{"formula": "a-InGaZnO₄ at a low density of 5.24 g/cm³", "case": "In atom (bonded to 5 O; 3.95 Å from the defect) at an O vacancy holding one H (charge +1; as H on metal; the missing O was bonded to 2 Ga and 1 Zn; nearest metals Ga at 1.7 Å, Zn at 1.8 Å, Ga at 2.8 Å, Zn at 3.4 Å and Ga at 3.7 Å)", "xc": "r2SCAN", "remark": "such values missed their lab check, which had only other elements; a learned potential made the glass; the structure isn't a minimum in HSE06; includes a lasting rearrangement of the glass; the sign means little, as η is near 1", "quadrupole coupling C_Q of ¹¹⁵In [MHz]": -203, "field-gradient asymmetry η": 0.95}
{"formula": "amorphous SiO2 with 4.1 OH per nm²", "case": "reaction Ru(chd)(CO)3 → Ru(chd)(CO)2* + CO (Ru(chd)(CO)3 = tricarbonyl(1,3-cyclohexadiene)ruthenium) at a full inhibitor layer of bis(dimethylamino)dimethylsilane (bound by SiMe2(NMe2)2 + H* → SiC4H12N* + C2H7N; 2.1 per nm²), less one molecule per cell,, 1.45 nm² cell, gas at 10 Pa", "xc": "transition-state theory on rev-vdW-DF2//r²SCAN+rVV10", "remark": "not checked against measurements; one patch of a glass that a learned potential made; the reference layer relaxed to a lower form; the slab has a lower form; with estimated vibrations", "Arrhenius activation energy of the reaction from the adsorbed state (250 °C) [eV]": 1.63, "log10 of the rate constant of the reaction from the adsorbed state in s⁻¹ (250 °C)": -1.3, "log10 of the reverse rate constant in s⁻¹ (250 °C)": 11.2, "Arrhenius activation energy of desorption of the gaseous product (250 °C) [eV]": 0.20, "log10 of the rate constant of desorption of the gaseous product in s⁻¹ (250 °C)": 11.6, "log10 of the reaction probability per collision (250 °C)": -14.5}